Calculated properties

[r²SCAN+rVV10] amorphous Al2O3 with 7.2 OH per nm², S atom (in CH3O3S; bonded to 3 O and C) of reacted MeSO3H (split into CH3O3S (on Al) and H (on O)), coverage 0.90 per nm² (remark: one small patch, and a learned potential made the glass; the surface is metastable, as it has a lower form; other products may be lower): shortest S-O bond distance = 1.45 Å, maximum bond distance r_max(S–O) = 1.49 Å, length of the S–C bond = 1.76 Å, height above the topmost non-hydrogen atom of the adsorbate-free surface = 1.0 Å
[r²SCAN+rVV10] hydroxylated MgO(111) surface with 13.1 bridging OH groups per nm², S atom (in CH3O3S; bonded to 3 O and C) of the adsorbed product of the step OH* + MeSO3H → O3SMe* + H2O, adsorbed at a surface density of 1.09 × 10¹⁴ per cm² (remark: the product may have lower forms): shortest S-O bond distance = 1.45 Å, maximum bond distance r_max(S–O) = 1.51 Å, length of the S–C bond = 1.77 Å, height above the topmost non-hydrogen atom of the adsorbate-free surface = 1.8 Å